| compound | case | theory | remark | A_iso(⁸⁹Y) [MHz] | anisotropic ⁸⁹Y hyperfine parameter b (A∥ = a + 2b) [MHz] |
|---|---|---|---|---|---|
| cubic Y₂O₃ | Si substitutional on Y neighboring a Si substitutional on Y, charge +1, spin 1/2, on the Y site with 6 O at a mean 2.28 Å and the Y site with 6 O at a mean 2.28 Å, about C1 symmetry, nucleus: Y with 6 O at 2.17 to 2.56 Å, with the most spin | DD-PBE0 on HSE06 geometries | hardly checked against measurements for such a metal; this charge is never the stable one; the orbital term is left out, and may be large; the isotropic part lacks core polarization | -106 | -3.23 |